DFT results

A neutral Br-on-Cl antisite (1-fold site) in Cs2Ge2Cl3Br3 [Cm] (30-atom cell, from the pure elements) was studied in SevenNet-l3i5+D3(BJ) (machine-learned potential), where its E$_{form}$ equals 0.27 eV.

A neutral In-on-Ga antisite (site 2 of 5) in InGa5Te6 [Cm] (36-atom cell, from the pure elements) was studied in LDA (remark: doubtful: it includes the strain energy of another functional's geometry), where its E$_{form}$ equals 0.13 eV.

Neutral antisite tantalum on the ruthenium sublattice in tetragonal TiTaRu$_2$ [No. 123] (vs. pure elements, 32 atoms/cell) was studied in PET-OMAD-S (machine-learned potential), where its E$_{form}$ equals 0.82 eV.

Within GGA-PBE, a neutral indium vacancy (11-fold site) in hexagonal In$_2$Bi [No. 187] (27-atom host supercell, Bi-rich regime) (remark: doubtful: it includes the strain energy of another functional's geometry) is found to have an E$_{form}$ of 0.12 eV.

Within LDA, a neutral oxygen vacancy in rutile GeO$_2$ (24-atom host supercell, Ge-rich regime) is found to have an E$_{form}$ of 2.22 eV.

Neutral interstitial aluminum in monoclinic Li$_3$AlGa$_2$S$_3$Se$_3$ [No. 8] (vs. pure elements, 36 atoms/cell) was studied in PET-OMat-S+D3(BJ) (machine-learned potential), where its E$_{form}$ equals 0.78 eV.

Neutral interstitial lithium in cubic LiBaF$_3$ [No. 221] (vs. pure elements, 40 atoms/cell) was studied in WC (remark: doubtful: it includes the strain energy of another functional's geometry), where its E$_{form}$ equals 3.51 eV.

A neutral zinc vacancy (site 1 of 2) in monoclinic CdHg$_2$Zn$_2$Te$_5$ [No. 8] (vs. pure elements, 30 atoms/cell) was studied in r2SCAN+SOC (remark: doubtful: it includes the strain energy of another functional's geometry), where its E$_{form}$ equals 1.66 eV.

Neutral antisite tellurium on the cadmium sublattice in orthorhombic AgCd$_2$AlTe$_4$ [No. 25] (vs. pure elements, 32 atoms/cell) was studied in r²SCAN, where its E$_{form}$ equals 2.16 eV.

Within MACE-MPA-0 (machine-learned potential), a neutral ruthenium vacancy (site 2 of 2) in hexagonal WMoRu$_6$ [No. 187] (vs. pure elements, 24 atoms/cell) is found to have an E$_{form}$ of 2.86 eV.

Within MACE-MPA-0 (machine-learned potential), a neutral Ge vacancy (site 7 of 7) in Ge7Si5 [P1] (24-atom cell, Si-rich) is found to have an E$_{form}$ of 2.12 eV.

A neutral iron vacancy (next to 4 B, 3 Co and 8 Fe) in orthorhombic Fe$_3$CoB$_2$ [No. 42] (+1.6% biaxial strain in the (010) plane ({110} in the parent tetragonal cell), 24-atom supercell, referenced to the pure elements) was studied in LDA, where its E$_{form}$ equals 2.44 eV.